DFT results

Calculations on V3B4 [Immm] with SevenNet-l3i5 (machine-learned potential) yield a lowest optical phonon at the zone centre (negative if imaginary) of 166.8 cm⁻¹.

Calculations on MnAu5 [No. 65] (in the MnPd5 lattice) with PET-OMat-S (machine-learned potential) yield a lowest optical phonon at the zone centre (negative if imaginary) of 91.32 cm⁻¹.

Calculations on antiperovskite Ca3SnO [No. 221] ((110) in-plane biaxial strain of +1.5%) with DFT (PBEsol) yield a lowest optical phonon at the zone centre (negative if imaginary) of 102.5 cm⁻¹.

With DFT (PBEsol), we obtain for TaZrVN3 [No. 174] a lowest optical phonon at the zone centre (negative if imaginary) of 166.0 cm⁻¹, a resistivity from phonons at 300 K (in the basal plane) of 47.95 μΩ cm, a resistivity from phonons at 300 K (along c) of 36.99 μΩ cm, an electron-phonon coupling constant λ of 0.439 and an electrons' mean free path at 300 K of 5.379 nm.

With DFT (PBEsol), we obtain for SrYScTe4 [No. 10] ((001) in-plane biaxial strain of +1.6%) a lowest optical phonon at the zone centre (negative if imaginary) of 44.97 cm⁻¹.

Calculations on NaLi2PBr6 [No. 148] with r2SCAN meta-GGA yield a lowest optical phonon at the zone centre (negative if imaginary) of 65.27 cm⁻¹, a mean electronic relative permittivity of 3.916, a long-wavelength refractive index (mean over directions) of 1.979 and a birefringence (extraordinary less ordinary index) of -0.207.

With PET-MAD-S 1.6 (machine-learned potential), we obtain for ZnPb4SSe4 [No. 44] a lowest optical phonon at the zone centre (negative if imaginary) of -102.8 cm⁻¹.

With HSE06 hybrid DFT, we obtain for Y4Au3Cd [P4/mmm] a lowest optical phonon at the zone centre (negative if imaginary) of 40.46 cm⁻¹.

Calculations on AlB2N3 [No. 8] with r²SCAN+rVV10 yield a lowest optical phonon at the zone centre (negative if imaginary) of 158.8 cm⁻¹, a mean lattice thermal conductivity at 300 K of 185.2 W/(m K) and a mean lattice thermal conductivity at 300 K with a single isotope of each element of 193.8 W/(m K).

With PET-OMat-S (machine-learned potential), we obtain for Sn2CGe [No. 186] ((10-10) in-plane biaxial strain of -2.4%) a lowest optical phonon at the zone centre (negative if imaginary) of 37.15 cm⁻¹.

Calculations on RuCd2 [No. 123] with r2SCAN meta-GGA yield a lowest optical phonon at the zone centre (negative if imaginary) of 67.03 cm⁻¹.

Calculations on Zn2Sc6O [Fm-3m] with r2SCAN meta-GGA yield a lowest optical phonon at the zone centre (negative if imaginary) of -68.54 cm⁻¹.

With r2SCAN meta-GGA, we obtain for ordered BeZnS0.5Te1.5 [No. 25] a lowest optical phonon at the zone centre (negative if imaginary) of 51.38 cm⁻¹.

Calculations on MgBi2O6 [No. 136] (+2% uniaxial deformation along [001]) with PET-OMat-S+D3(BJ) (machine-learned potential) yield a lowest optical phonon at the zone centre (negative if imaginary) of -69.00 cm⁻¹.

With r2SCAN meta-GGA, we obtain for GeSi3 [P-3m1] a lowest optical phonon at the zone centre (negative if imaginary) of 69.59 cm⁻¹.

With r2SCAN meta-GGA, we obtain for Zn2VN3 [Cmc21] a lowest optical phonon at the zone centre (negative if imaginary) of 112.8 cm⁻¹, a mean lattice thermal conductivity at 300 K of 26.06 W/(m K) and a mean lattice thermal conductivity at 300 K with a single isotope of each element of 27.04 W/(m K).

With DFT (PBEsol), we obtain for CaHgZnS3 [No. 156] a lowest optical phonon at the zone centre (negative if imaginary) of 18.66 cm⁻¹.

With PET-OMat-S (machine-learned potential), we obtain for LaNi3Cu2 [No. 191] ((0001) in-plane biaxial strain of -1.2%) a lowest optical phonon at the zone centre (negative if imaginary) of 48.21 cm⁻¹.

With DFT (PBEsol), we obtain for ZrGaAl2 [No. 139] a lowest optical phonon at the zone centre (negative if imaginary) of 79.38 cm⁻¹.

With optB88-vdW, we obtain for hcp iridium ((11-20) in-plane biaxial strain of +2.4%) a lowest optical phonon at the zone centre (negative if imaginary) of 98.68 cm⁻¹.

With MACE-MPA-0 (machine-learned potential), we obtain for TaMn4Ru [No. 216] (+2% biaxial strain parallel to (111), zero out-of-plane strain) a lowest optical phonon at the zone centre (negative if imaginary) of -32.31 cm⁻¹.

With HISS, we obtain for Nb4MoAl [No. 123] a lowest optical phonon at the zone centre (negative if imaginary) of 99.12 cm⁻¹.

With DFT-LDA, we obtain for TaIr2Cu [No. 123] a lowest optical phonon at the zone centre (negative if imaginary) of 107.5 cm⁻¹.

With DFT (PBEsol), we obtain for Mg3Rh2Ir [No. 65] a lowest optical phonon at the zone centre (negative if imaginary) of 44.74 cm⁻¹, an electron-phonon coupling constant λ of 0.412 and an electrons' mean free path at 300 K of 8.669 nm.

With DFT (PBEsol), we obtain for Cu3SbS4 [No. 215] (+1.2% uniaxial deformation along [111]) a lowest optical phonon at the zone centre (negative if imaginary) of 72.68 cm⁻¹.

Calculations on CoIrSi4 [No. 166] with PET-OMat-S (machine-learned potential) yield a lowest optical phonon at the zone centre (negative if imaginary) of 102.2 cm⁻¹.

With r2SCAN meta-GGA, we obtain for RhPt5 [Cmmm] (+1.5% biaxial strain in the (010) plane) a lowest optical phonon at the zone centre (negative if imaginary) of 105.0 cm⁻¹.

With r2SCAN meta-GGA, we obtain for AgBiO2 [No. 11] a lowest optical phonon at the zone centre (negative if imaginary) of 56.60 cm⁻¹, a mean electronic relative permittivity of 5.716 and a long-wavelength refractive index (mean over directions) of 2.391.

Calculations on SrIrGe2 [No. 166] ((0001) in-plane biaxial strain of +0.75%) with HSE06 hybrid DFT yield a lowest optical phonon at the zone centre (negative if imaginary) of -36.22 cm⁻¹.

With HSE06 hybrid DFT, we obtain for Zr2Tl [No. 139] a lowest optical phonon at the zone centre (negative if imaginary) of 115.4 cm⁻¹.

With HSE06 hybrid DFT, we obtain for ordered NbHfGe0.5Si0.5 [No. 99] (in the Nb2Ti2GeSi lattice) a lowest optical phonon at the zone centre (negative if imaginary) of 109.0 cm⁻¹.

Calculations on ordered Cs0.5K0.5HS [No. 6] ((100) in-plane biaxial strain of +2%) with r2SCAN meta-GGA yield a lowest optical phonon at the zone centre (negative if imaginary) of 40.35 cm⁻¹, a mean electronic relative permittivity of 2.672 and a long-wavelength refractive index (mean over directions) of 1.635.